Calculated properties

1. SiO2 (amorphous, 4.1 surface OH per nm²), O atom (in a molecule with no bond to the surface; bonded to C; accepting 2 H bonds from O) of intact adsorbed acetone, coverage 0.69 per nm²: r2SCAN on r2SCAN+rVV10 geometries (remark: one small patch, and a learned potential made the glass; the surface is metastable, as it has a lower form; at best metastable, as a reacted form is lower) ground-state partial charge on O from Bader analysis -1.20 e, O Bader charge (core-hole state, incl. hole charge) -0.69 e, Bader electron gain ΔN of the adsorbate in response to core ionization (overestimates the transferred charge) 0.10
2. melt-quenched amorphous InGaZnO4 (quench rate 3 K/ps), 96 O atoms, defect-free, quenched sample 2: r²SCAN (remark: not checked against measurements; a learned potential made the glass) width (standard deviation) of the distribution of initial-state 1s shifts over oxygen atoms 0.36 eV, minimum initial-state O 1s binding energy shift relative to the mean -0.70 eV, max. initial-state O 1s BE shift (vs. the mean of these O atoms) 0.99 eV
3. amorphous In-Zn oxide (In:Zn = 1:1), O atom (bonded to 3 In and 1 Zn; 3.36 Å from the defect) at an O vacancy holding one H (charge +1; as H on metal; the missing O was bonded to 4 In; nearest metals In at 2.1 Å, In at 2.2 Å, In at 2.2 Å, In at 2.4 Å and Zn at 3.5 Å): r²SCAN (remark: such values missed their lab check; a learned potential made the glass) ¹⁷O QCC (C_Q) -3.81 MHz, electric field gradient asymmetry parameter 0.62
4. clean (001) surface of GaAs in the β2(2×4) structure, reaction Ga(CH3)3(g) → Ga(CH3)2* + CH3* (dissociative adsorption; Ga(CH3)2 goes to the As atom and CH3 to the Ga atom) at a threefold atom at the trench's edge and the dimer atom that it bears (bare Ga and bare As), 2.55 nm² cell: r2SCAN+rVV10 bond distance of the new Ga-As bond in the product state 2.49 Å, bond distance of the new C-Ga bond in the product state 1.96 Å
5. gaseous tetramethoxotin (Sn(OMe)4), O atom (bonded to C and Sn; one of 4 alike), isolated molecule: HSE06 ΔSCF on r2SCAN+rVV10 geometries oxygen 1s ionisation energy referred to the vacuum level and calibrated against one measured line 537.40 eV, O 1s core-level shift with respect to O bound to 2 H atoms in gaseous H2O -2.50 eV
6. amorphous ternary oxide containing gallium and zinc in a mole ratio of 2 to 1, Ga atom (neighbours O at 1.84, 1.85, 1.88 and 1.90 Å; nearest metal Ga at 3.19 Å; 4.5 Å from the defect) at an O vacancy (charge +1; the missing O was bonded to 2 Ga and 1 Zn; nearest metals Ga at 1.5 Å, Zn at 2.3 Å, Ga at 2.4 Å, Ga at 3.0 Å and Ga at 3.1 Å): LAK on r2SCAN geometries (remark: a learned potential made the glass; this form is never the stable one in HSE06) local s spin magnetization inside the PAW sphere 0.003 electrons, p component of the local spin magnetization in the PAW sphere 0.003 electrons, on-site d spin population (PAW sphere) 0.001 electrons
7. one added water molecule (whole or as two hydroxyls) in amorphous In-Ga oxide (In:Ga = 1:5), charge 0, as two hydroxyls, with O bonded to Ga at 1.88 Å, Ga at 1.90 Å, and O bonded to Ga at 1.96 Å, Ga at 2.10 Å: r²SCAN (remark: a learned potential made the glass) harmonic frequency of the defect's highest localized mode with the host clamped 3575 cm⁻¹, average net Bader charge on that O -1.30 e
8. wurtzite AlN in P63mc, #186, N on the Al site, charge +3, spin 1/2, about Cs symmetry, nucleus: Al with 4 N at 1.87 to 1.91 Å, 1.91 Å from the atom with the most spin: HSE (remark: the isotropic part lacks core polarization) smallest-magnitude principal value of the ²⁷Al hyperfine tensor -22.0 MHz, intermediate-magnitude principal value of the ²⁷Al hyperfine tensor -26.0 MHz, largest-magnitude principal value of the ²⁷Al hyperfine tensor -26.9 MHz
9. gaseous GeFI2, name: fluorodiiodogermyl radical: binary-encounter-Bethe (BEB) theory on Hartree-Fock orbitals with an ωB97M-V threshold (remark: not checked against measurements) peak value of the total electron ionisation cross-section Q_ion 13.6 Å², peak position of the electron-impact ionization cross section 60 eV
10. N vacancy in the near-interface region of SiO2 on polar-face GaN, 3.9 Å into the GaN from interface 1, the Ga face, (0001), of GaN against SiO2, total charge +2, reaction: H in the N vacancy → the vacancy + H on a nearby anion: r²SCAN (remark: one path at one site in one model; only H's modes are counted; not checked against measurements) ΔZPE of the forward barrier for H -0.004 eV, zero-point energy contribution to the forward reaction barrier for deuterium -0.003 eV, zero-point contribution to the barrier of the back reaction with hydrogen -0.166 eV, ZPE(transition state) − ZPE(final state) for deuterium -0.117 eV, ΔZPE of reaction for H 0.162 eV, zero-point energy correction to the reaction energy, with deuterium 0.114 eV
11. gas-phase dissociative ionization e⁻ + AlCpCl → AlCp⁺ + Cl + 2 e⁻: ωB97M-V//ωB97X-D3(BJ) (remark: not checked against measurements) Eth (thermochemical, 0 K) 10.34 eV
12. an isolated pair of neutral Sc and Se atoms, lowest electronic state found, head-on collision, by centre-of-mass energy: scalar-relativistic LDA (remark: not checked against measurements) distance of closest approach at 1 eV 1.678 Å, distance of closest approach at 3 eV 1.627 Å, distance of closest approach at 10 eV 1.499 Å, distance of closest approach at 30 eV 1.297 Å, distance of closest approach at 100 eV 1.026 Å, distance of closest approach at 300 eV 0.777 Å
13. isolated neutral Li–C diatomic system, lowest electronic state found, classical scattering by the repulsive part of the potential, Li striking C at rest, by laboratory energy: scalar-relativistic r2SCAN (remark: not checked against measurements) elastic stopping cross section at 158 eV 54.6 eV Å², elastic stopping cross section at 473 eV 70.8 eV Å², elastic stopping cross section at 1578 eV 74.0 eV Å², elastic stopping cross section at 4733 eV 56.9 eV Å²
14. 4H-SiC in P63mc, #186, Ni at the Si position, 4H polytype, charge -1, spin 3/2, on the hexagonal site of Si, about C3v symmetry, nucleus: C with 3 Si at 1.85 Å and 1 Ni at 1.98 Å, 1.98 Å from the atom with the most spin, mean of 3 alike: r2SCAN on HSE06 geometries integrated spin magnetization in the atom's Voronoi volume 0.230 electrons
15. the reaction Ru(chd)(CO)3* + O* → Ru(cyclo[CH2CHCHCHCHCH])(CO)3* + OH* on Ru(0001) precovered with 7.5 O per nm², 1.59 nm² cell, chd: 1,3-cyclohexadiene: rev-vdW-DF2 r(C···H) of the scissile bond in the transition structure 1.39 Å, forming H-O bond distance at the TS 1.22 Å, modulus of the imaginary harmonic frequency of the transition structure on a rigid slab 1414 cm⁻¹, transition-state net Bader charge of the adsorbate -1.16 e, ZPE correction to Ea,fwd -0.19 eV
16. bulk AlF3 crystal in R-3c, etch reaction AlF3(s) + 3 HI(g) → AlI3(g) + 3 HF(g): HSE06-D3(BJ)//r2SCAN+rVV10 (remark: only r2SCAN+rVV10 has a lab check's verdict) total reaction energy per atom removed 3.70 eV
17. monoclinic As2Se3 in P21/c, #14, Mo at the As position, on the 4e site with 3 Se neighbours at a mean 2.43 Å: r2SCAN+rVV10 (remark: a lower state may be missing; the spin is unsure) unpaired electron number in the q = +2 state 1, unpaired electron number in the q = +1 state 2, unpaired electron number in the q = 0 state 3, unpaired electron number in the q = -1 state 2, unpaired electron number in the q = -2 state 1, Mo site-projected magnetic moment inside the PAW augmentation sphere, defect charge +2 0.92 Bohr magnetons
18. anatase (TiO2), Al at the Ti position adjacent to an O monovacancy, charge +2, spin 1/2, about C1 symmetry, nucleus: O with 3 Ti at 1.90 to 2.03 Å, 2.7 Å from the atom with the most spin: r2SCAN on HSE06 geometries (remark: the defect's images may have set the spin's place) integrated spin magnetization in the atom's Voronoi volume 0.056 electrons
19. the aqueous cleavage of the Si-C bond of Si(OH)3-C≡CH (a cluster model of a low-k film, as made or after a plasma) by F⁻, 3 further explicit waters, etchant at 1 mol/L, associative path: LC-ωPBE-D3(BJ)/SMD//B3LYP-D4 (remark: this method missed its lab check; the change with temperature is unreliable; B3LYP-D4 and ωB97M-V disagree, so the saddle may be misplaced) per-bond log10 TST rate (rate in s⁻¹) for 1 M etchant at T = 80 °C 1.7
20. pristine Ir(111), N atom (in N2; bonded to N) of reacted N2O (split into N2 (on Ir) and O (on Ir)), coverage 0.98 per nm²: PBEsol ΔSCF on r2SCAN+rVV10 geometries (remark: other products may be lower) nitrogen 1s electron binding energy below the Fermi level after calibration against a single experimental peak 398.93 eV
21. clean, distorted cubic TaN(100) surface, C atom (in C2H3O; bonded to O and C, and to Ta of the surface) of reacted acetic acid (split into C2H3O (on Ta) and OH (on Ta)), coverage 0.65 per nm²: RPBE ΔSCF on r2SCAN+rVV10 geometries (remark: its lab check passed, but had no case like this; the thin slab distorts; the surface is metastable, as it has a lower form; the slab is probably too thin, so it may be 0.4 eV off; other products may be lower) carbon 1s electron binding energy below the Fermi level after calibration against a single experimental peak 284.38 eV
22. amorphous phase of In-Ga-Zn-O with 4:2:3 cation stoichiometry, Zn atom (bonded to 4 O; 1.82 Å from the defect) at an O vacancy (charge 0; the missing O was bonded to 3 In and 1 Zn; nearest metals In at 1.8 Å, Zn at 1.8 Å, In at 2.5 Å, In at 3.1 Å and Zn at 3.6 Å): r²SCAN (remark: such values missed their lab check; a learned potential made the glass) ⁶⁷Zn quadrupole coupling C_Q (eQV_zz/h) 15.2 MHz, electric field gradient asymmetry parameter 0.34
23. an isolated pair of neutral Si and Ba atoms, lowest electronic state found, relative to the separate atoms: scalar-relativistic PBE0 (remark: not checked against measurements) interaction energy at a separation of 2 Å 1.529 eV, interaction energy at a separation of 2.2 Å -0.236 eV, interaction energy at a separation of 2.4 Å -1.080 eV
24. 2L α-In2Se3 (AbBcA/BaCcB, tetrahedral sides outward), sites lettered from the bottom, anions in capitals, doped by two symmetric gates, carriers at 300 K, atoms held fixed, steps are vacuum above minus below, each extrapolated to the plane midway between the outermost atoms: LDA (remark: the same calculation in r2SCAN+rVV10 missed its lab check) potential jump when doped with 3×10¹³ h⁺/cm² 32.3 mV, potential jump when doped with 1×10¹³ h⁺/cm² 37.4 mV, potential jump when doped with 0.3×10¹³ h⁺/cm² 39.7 mV, electrostatic potential step Δφ in the undoped limit 40.8 mV, potential step at an electron density of 0.3×10¹³ cm⁻² 39.2 mV, potential step at an electron density of 1×10¹³ cm⁻² 35.4 mV